DFT results

transition-state theory with Eckart tunneling on PBE0-D3(BJ)//ωB97X-D3(BJ) gives the gas-phase reaction between WO₂Cl₂ and HI yielding the addition product WO(OH)Cl₂I (remark: not checked against measurements; part of the path wasn't followed, so the barrier may be higher; may be far slower at low pressure) a log10 of the rate constant in cm³ molecule⁻¹ s⁻¹ (100 °C, high-pressure limit) of -18.1, a log10 of the rate constant in cm³ molecule⁻¹ s⁻¹ (200 °C, high-pressure limit) of -17.2, a log10 of the rate constant in cm³ molecule⁻¹ s⁻¹ (300 °C, high-pressure limit) of -16.5 and a log10 of the rate constant in cm³ molecule⁻¹ s⁻¹ (400 °C, high-pressure limit) of -16.1. r2SCAN+rVV10//rev-vdW-DF2 predicts that solid Ti2(C6H15NSi)2(NMe2)4 (C6H15NSi has SMILES CC(C)(C)[Si](C)(C)[N-2]) (molecular crystal, space group P21/c, Z = 2 in the primitive cell) (remark: the same calculation in rev-vdW-DF2 missed its lab check on differences between like compounds; melting and decomposition are ignored) has a log10 of the vapor pressure in Pa (25 °C) of -7.7, a log10 of the vapor pressure in Pa (125 °C) of -0.9, a log10 of the vapor pressure in Pa (175 °C) of 1.3, a log10 of the vapor pressure in Pa (225 °C) of 3.0 and a sublimation temperature at a vapor pressure of 1 Torr of 471 K. scalar-relativistic Hartree-Fock predicts that an isolated pair of neutral Zr and Cd atoms (lowest electronic state found, head-on collision, by centre-of-mass energy) (remark: not checked against measurements) has a distance of closest approach (at 1000 eV) of 0.692 Å and a distance of closest approach (at 3000 eV) of 0.488 Å. r2SCAN with semicore states predicts that a Zn atom (bonded to 3 O at 1.92 to 2.08 Å) in amorphous mixed oxide of indium, gallium and zinc in the atomic proportions 1:1:2 (melt-quench model no. 2, without defects) (remark: such values missed their lab check; a learned potential made the glass) has a quadrupole coupling C_Q of ⁶⁷Zn of 33.3 MHz.